{"compound": "RbAgI2", "space_group": "Cmcm, no. 63", "method": "r2SCAN+rVV10", "electron mass parallel to the a-axis [mₑ]": 0.26, "electron effective mass along c [mₑ]": 0.32, "electron effective mass m_e* along the b direction [mₑ]": 0.42}